Crystal & Case & Functional & Remark & E(+3/+2) − E$_{V}$, with E$_{V}$ of amorphous In$_{2}$O$_{3}$ [eV] \\
\hline
tin on the indium site with added hydrogen near the interface of a-HfO$_{2}$ on a-In$_{2}$O$_{3}$ & in the amorphous In$_{2}$O$_{3}$, 3.0 Å away from interface 1 & TASK & one site in one model; one charge is only metastable; the glass itself may hold the carrier; the same calculation in HSE06 missed its lab check & -0.41 \\